GaAl3As4 (R3m), (11-20) surface, 6.0 Å film by DFT-LDA → E_vac − E_CBM 5.2 eV
In3B2AlSb6 (P2) by DFT (r2SCAN) → DOS within ~0.4 eV of EF 0.057 states/eV per atom
tetragonal PtCuAl4 (I422, tetragonal) by DFT (PBEsol) → DOS within ~0.4 eV of EF 0.379 states/eV per atom
MoSeS (C2/m), sheet, 1 layer by DFT-LDA → E_vac − E_CBM 3.9 eV
cubic NbRu2Al (Fm-3m, cubic), (110) surface plane, 6.4 Å film by DFT-LDA → workfunction 4.8 eV
ordered In0.5Ga0.5Te, neutral vacancy on the In sublattice (site 2 of 2) in a sheet, 36-atom cell by DFT (PBE) → total magnetic moment per cell 1 μ_B, maximum spin magnetic moment on a single atom 0.118 μ_B
rhombohedral NaLiTiMoO6 (R3, rhombohedral) by revPBE (remark: doubtful: it includes the strain energy of another functional's geometry) → energy of mixing ΔE_mix (reference states: Li2TiMoO6 and Na2TiMoO6, both in space group R3) 12.03 meV atom⁻¹
monoclinic Ti2GeO6 (C2, monoclinic) by DFT (r2SCAN) → ΔEf -2.7 eV/atom